DFT results

Task: estimate the MACE-MPA-0 (machine-learned potential) result for LaCoGa5 (P4/mmm).
Answer: lowest optical phonon at the zone centre (negative if imaginary) 31.86 cm⁻¹